DFT results

We ran r2SCAN on the (11$\bar{2}$0) surface plane of Ti$_2$P in P$\bar{6}$2m, No. 189 (Ti termination above 2 Ti) and found that its WF is 3.8 eV.
We ran PBE0 on the Si-O pair (Si$_{\mathrm{Ga}}$–O$_{\mathrm{i}}$) in monoclinic Ga$_2$O$_3$ and found that its ε(-/+) − E$_v$ is 3.23 eV.
We ran HSE06 on the (010) surface plane of SrYBS$_4$ in P2$_1$/m, No. 11 (S termination above SrYBS$_2$, from the bulk band edges) and found that its electron affinity is 3.6 eV.
When a Te-on-S antisite defect (TeS) in ordered CdTe$_{0.75}$S$_{0.25}$ in Pmm2, No. 25 (in the growth regime where the defect forms most readily) is calculated with r²SCAN+rVV10 with HSE06 band edges (remark: Its formation energy is below zero at every Fermi level, so either the crystal takes up this defect in bulk, or a competing phase that would limit it isn't listed), the E$_{form}$ (E$_F$ at midgap) is -0.13 eV.
We ran r²SCAN with HSE06 band edges on Si on the P site (SiP) in BaP$_8$ in P$\bar{1}$, No. 2 (most favourable growth environment for this defect, position 2i, (x, y, z) = (0.1, 0.73, 0.96)) and found that its defect formation energy of the +1 charge state for E$_F$ at the valence band edge is 0.88 eV, its defect formation energy of the 0 charge state for E$_F$ at the valence band edge is 1.24 eV and its defect formation energy of the -1 charge state for E$_F$ at the valence band edge is 1.74 eV.
We ran r²SCAN+rVV10 on the (112) surface plane of CaSn$_4$Te$_5$ in I4/mmm, No. 139 (half a plane of CaTe termination above SnTe) and found that its displacement of surface calcium atoms away from the middle of the slab is -0.20 angstrom and its displacement of surface tellurium atoms away from the middle of the slab is 0.06 angstrom.
When a vacancy on the In sublattice (VIn) in InAsS$_3$ in Cmc2$_1$, No. 36 is calculated with r²SCAN+rVV10 with HSE06 band edges (remark: further charges may be stable), the number of unpaired electrons per defect of charge +2 is 1 and the number of unpaired electrons per defect of charge -3 is 0.00.
We ran r²SCAN with HSE06 band edges on Sr on Ag's site in AgZnVO4 in I-4 (remark: further charges may be stable) and found that its number of unpaired electrons per defect of charge +1 is 0.00 and its number of unpaired electrons per defect of charge 0 is 1.
When C on O's site next to Mg on Si's site in α-quartz SiO2 in P3221 is calculated with HSE06 (remark: C_O–Mg_Si(-4) may not be converged), the pairing energy for (C$_{\mathrm{O}}$-Mg$_{\mathrm{Si}}$) (q = -4) from C$_{\mathrm{O}}$ (q = -2) + Mg$_{\mathrm{Si}}$ (q = -2) (isolated defects minus complex) is -3.93 eV.
When the (11$\bar{2}$2) surface plane of BaZn(BO$_3$)F in P$\bar{6}$, No. 174 (O termination above BaZnBF, from the bulk band edges) is calculated with r2SCAN, the ionisation energy is 6.1 eV.
We ran HSE06 on the C-Si pair (CN–SiAl) in w-AlN and found that its total magnetization for charge state q = +2 is 2 Bohr magnetons, its total magnetization for charge state q = +1 is 1 Bohr magnetons and its total magnetization for charge state q = 0 is 0 Bohr magnetons.
We ran r²SCAN with HSE06 band edges on a B-on-Be antisite defect (BBe) in Na$_2$BeB$_2$O$_5$ in C2/c, No. 15 (in the growth regime where the defect forms most readily) and found that its E$_{form}$ (E$_F$ at midgap) is -0.38 eV.